| Compound | Space group | Case | Theory | Surface energy [J/m2] |
|---|---|---|---|---|
| orthorhombic Mo₁₁V (001) | Immm, no. 71 | 19.8 Å film | PET-MAD-S 1.6 (machine-learned potential) | 3.0 |